Compound & Functional & Remark & Result \\
\hline
HgCdTe (Hg content 68.75%)/Zn$_{0.375}$Cd$_{0.4375}$Mg$_{0.1875}$Te heterojunction, (001) orientation, at the in-plane lattice constant of CdTe & HSE06 with spin–orbit coupling & - & band offset CBM(second layer) − CBM(first layer) 1.08 eV; band offset VBM(first layer) − VBM(second layer) 0.382 eV; calculated band gap of the first layer 0.105 eV; calculated band gap of the second layer 1.57 eV \\
In0.8125Ga0.1875As/In0.1875Al0.8125As0.6875Sb0.3125 on InP(001) & HSE06 with spin–orbit coupling & - & band offset CBM(second layer) − CBM(first layer) 1.07 eV; band offset VBM(first layer) − VBM(second layer) 0.134 eV; calculated band gap of the first layer 0.421 eV; calculated band gap of the second layer 1.62 eV \\
In$_{0.625}$Ga$_{0.375}$As$_{0.8125}$P$_{0.1875}$/InAsP (P content 81.25%) heterojunction, (001) orientation, at the in-plane lattice constant of InP & HSE06 with spin–orbit coupling & - & band offset CBM(second layer) − CBM(first layer) 0.197 eV; band offset VBM(first layer) − VBM(second layer) 0.244 eV; calculated band gap of the first layer 0.725 eV; calculated band gap of the second layer 1.17 eV \\
ZnCdSe (Zn content 31.25%)/Cd$_{0.375}$Mg$_{0.625}$S$_{0.875}$Se$_{0.125}$ heterojunction, (001) orientation, at the in-plane lattice constant of InP & HSE06 with spin–orbit coupling & - & band offset CBM(second layer) − CBM(first layer) 0.659 eV; band offset VBM(first layer) − VBM(second layer) 0.866 eV; calculated band gap of the first layer 1.56 eV; calculated band gap of the second layer 3.08 eV \\
In$_{0.5625}$Al$_{0.0625}$Ga$_{0.375}$As/In$_{0.3125}$Al$_{0.6875}$As$_{0.4375}$P$_{0.5625}$ heterojunction, (001) orientation, at the in-plane lattice constant of InP & HSE06 with spin–orbit coupling & - & band offset CBM(second layer) − CBM(first layer) 0.620 eV; band offset VBM(first layer) − VBM(second layer) 0.376 eV; calculated band gap of the first layer 0.691 eV; calculated band gap of the second layer 1.69 eV \\
GaAsSb (Sb content 31.25%)/AlAsSb (Sb content 31.25%) heterojunction, (001) orientation, at the in-plane lattice constant of AlAs & HSE06 with spin–orbit coupling & - & band offset CBM(second layer) − CBM(first layer) -0.0175 eV; band offset VBM(first layer) − VBM(second layer) 0.440 eV; calculated band gap of the first layer 0.900 eV; calculated band gap of the second layer 1.32 eV \\
InGaAs (In content 81.25%)/Al$_{0.25}$Ga$_{0.75}$As$_{0.75}$Sb$_{0.25}$ heterojunction, (001) orientation, at the in-plane lattice constant of InP & HSE06 with spin–orbit coupling & - & band offset CBM(second layer) − CBM(first layer) 0.575 eV; band offset VBM(first layer) − VBM(second layer) -0.0977 eV; calculated band gap of the first layer 0.421 eV; calculated band gap of the second layer 0.899 eV \\
ZnCdSe (Zn content 31.25%)/Zn$_{0.125}$Mg$_{0.875}$S$_{0.5}$Se$_{0.5}$ heterojunction, (001) orientation, at the in-plane lattice constant of InP & HSE06 with spin–orbit coupling & - & band offset CBM(second layer) − CBM(first layer) 1.04 eV; band offset VBM(first layer) − VBM(second layer) 0.942 eV; calculated band gap of the first layer 1.56 eV; calculated band gap of the second layer 3.54 eV \\
In$_{0.25}$Ga$_{0.75}$As$_{0.25}$Sb$_{0.75}$/gallium antimonide heterojunction, (001) orientation, at the in-plane lattice constant of InAs & HSE06 with spin–orbit coupling & - & band offset CBM(second layer) − CBM(first layer) 0.339 eV; band offset VBM(first layer) − VBM(second layer) -0.0753 eV; calculated band gap of the first layer 0.347 eV; calculated band gap of the second layer 0.610 eV \\
In0.375Ga0.625As/In0.8125Al0.1875As0.0625P0.9375 on In0.375Ga0.625As(001) & HSE06 with spin–orbit coupling & - & band offset CBM(second layer) − CBM(first layer) 0.484 eV; band offset VBM(first layer) − VBM(second layer) 0.523 eV; calculated band gap of the first layer 0.743 eV; calculated band gap of the second layer 1.75 eV \\
InAlAs (In content 75%)/In$_{0.375}$Al$_{0.4375}$Ga$_{0.1875}$As$_{0.75}$Sb$_{0.25}$ heterojunction, (001) orientation, at the in-plane lattice constant of In$_{0.75}$Al$_{0.25}$As & HSE06 with spin–orbit coupling & - & band offset CBM(second layer) − CBM(first layer) 0.328 eV; band offset VBM(first layer) − VBM(second layer) -0.181 eV; calculated band gap of the first layer 0.851 eV; calculated band gap of the second layer 0.998 eV \\
germanium/GaAsSb (Sb content 25%) heterojunction, (110) orientation, at the in-plane lattice constant of GaAs & HSE06 with spin–orbit coupling & this method failed a lab check: barrier for electrons & band offset CBM(second layer) − CBM(first layer) 0.0531 eV \\